formula  symmetry  system  experiment  functional  remark  result
orthorhombic Ta₃CN₂  Amm2, #38  -  -  DFT-PBEsol  -  density of states within about 0.4 eV of the Fermi level 0.223 states/eV per atom
rhombohedral MgZrN₂  R-3m, #166  -  -  HSE06@PBE  -  calculated smallest direct gap 3.336 eV
ScGaN2  Pmmn  neutral Ga vacancy, 32-atom cell, from the pure elements  -  DFT-PBE  -  defect formation energy 5.04 eV
chromium sulfur bromide  -  free-standing 2D crystal  -  DFT (LDA)  -  net moment 1.00 μB per atom
hexagonal CaCuP  P6₃/mmc, #194  (11-20) facet, film 4.0 angstroms in thickness  -  DFT-PBEsol  -  ionization potential 3.84 eV
Al2PAs  P3m1  (11-20) surface, 9.9 Å film  -  PET-OMat-S (machine-learned potential)  -  surface energy 0.69 J/m²
monoclinic ordered W₀.₅Mo₀.₅GeSi  Cm, #8  -  -  DFT-PBE  -  density of states within about 0.4 eV of the Fermi level 0.195 states/eV per atom
lutetium mononitride  -  (001) slab, around 10 angstroms thick, outermost lutetium swapped out for scandium  -  DFT-PBE  -  ionization potential 3.94 eV
β-tin Si  I41/amd  (001) surface, 7.2 Å film  Si (Fd-3m): work function = 4.8 eV (single crystal, (001) face, clean 2x1 reconstructed surface, doping below 1e18 cm-3, photoemission yield spectroscopy)  DFT (r2SCAN)  -  work function 4.51 eV
rhombohedral ordered Mg₀.₅Cd₀.₅TiO₃  R3, #146  -  -  DFT-PBEsol  -  density 5.050 g/cm³; mean distance to the nearest neighbour 1.914 Å; lattice constant a 5.211 Å; lattice constant c 13.78 Å; mean distance from Cd to its 6 nearest neighbours 2.322 Å; mean distance from Mg to its 6 nearest neighbours 2.107 Å
C54-titanium disilicide  -  (001) facet, film 10.6 angstroms in thickness  -  optB86b-vdW  -  density of states within about 0.2 eV of the Fermi level 0.564 states/eV per atom
hexagonal tungsten disilicide  P6₂22, #180  (11-20) facet, film 5.3 angstroms in thickness  WSi2 (I4/mmm): work function = 4.62 eV  DFT (LDA)  -  work function 4.88 eV
SnSb₂S₂Te₂  -  neutral antisite sulfur on the tellurium sublattice (next to 3 Sb) in a sheet, with -0.5% equibiaxial in-plane strain applied to a 28-atom cell  -  DFT (r2SCAN)  doubtful  ionization potential 4.63 eV
TaW2MoS8  P1  -  -  PBE+D3(BJ)  -  energy of mixing from W3MoS8 and Ta3MoS8 in the Cm structure -1.388 meV/atom
cubic SnPb₃Se₄  Pm-3m, #221  -  -  optB88-vdW  -  calculated band gap 0.00 eV
tetragonal Ti₂VC₂N  I4mm, #107  (110) facet, film 6.3 angstroms in thickness  -  DFT-PBEsol  -  mean distance to the nearest neighbour 2.038 Å; distance between the film's outermost nuclei 4.322 Å; shortest distance between two atoms 1.920 Å